First-principles data

Within DFT (PBEsol), Al2In2PAs3 (C2/m) (+3.6% biaxial strain in the (001) plane, other dimensions held) is found to have a lowest Γ-point phonon frequency excluding acoustic modes (imaginary reported as negative) of 35.66 cm-1.

monoclinic hafnium molybdate (C2/c, No. 15) ((001) plane strained biaxially by -1%) was studied in PET-MAD-S 1.6 (machine-learned potential), where its lowest Γ-point phonon frequency excluding acoustic modes (imaginary reported as negative) equals 68.00 cm-1.

tetragonal AlGa4CuTe8 (P-42m, No. 111) was studied in PET-OMat-S (machine-learned potential), where its lowest Γ-point phonon frequency excluding acoustic modes (imaginary reported as negative) equals 42.44 cm-1.

Within DFT (PBEsol), monoclinic In3Sc6CdMg2 (C2/m, No. 12) ((100) plane strained biaxially by -1.2%) is found to have a lowest Γ-point phonon frequency excluding acoustic modes (imaginary reported as negative) of 62.29 cm-1.